First-principles data

Compound & Space group & Case & Functional & Remark & Result \\
\hline
Co3Pt & P21/m & (100) surface, slab: large & RPBE & - & ΔE_O (RPBE) -0.34 eV \\
Cr$_3$Nb$_9$S$_{16}$ (0001) & P-3m1, No. 164 & - & RPBE & - & ΔE_O (RPBE) -2.53 eV; RPBE-calculated adsorption energy E$_{ads}$ for CO -1.54 eV; RPBE adsorption energy difference ΔE_O − ΔE_CO -0.99 eV \\
InTa$_6$C$_3$Se$_6$ (0001) & P-31m, No. 162 & - & RPBE & - & ΔE_O (RPBE) 2.21 eV \\
Cu$_{34}$Ga$_{11}$Al$_6$ (11-20) & R3m, No. 160 & - & RPBE & relaxed again to a volume 9% larger than its try's & ΔE_O (RPBE) -0.06 eV; RPBE-calculated adsorption energy E$_{ads}$ for CO -0.87 eV; RPBE adsorption energy difference ΔE_O − ΔE_CO 0.81 eV \\
LiCu$_3$ (001) & Pmmn, No. 59 & - & RPBE & relaxed again to a volume 9% larger than its try's & ΔE_O (RPBE) -0.08 eV; RPBE-calculated adsorption energy E$_{ads}$ for CO -0.63 eV; RPBE adsorption energy difference ΔE_O − ΔE_CO 0.55 eV \\
YPd$_5$Hg$_4$ (010) & Cmmm, No. 65 & slab: large & RPBE & - & ΔE_O (RPBE) 2.31 eV \\
Ni$_3$Pt$_{13}$Cu$_2$ (0001) & P-31m, No. 162 & - & RPBE & - & ΔE_O (RPBE) 1.97 eV; RPBE-calculated adsorption energy E$_{ads}$ for OH 1.13 eV; RPBE adsorption energy difference ΔE_O − ΔE_OH 0.84 eV \\
MnPd$_4$In (001) & P2$_1$/m, No. 11 & - & RPBE & - & ΔE_O (RPBE) 1.77 eV; RPBE-calculated adsorption energy E$_{ads}$ for CO -0.87 eV; RPBE adsorption energy difference ΔE_O − ΔE_CO 2.64 eV \\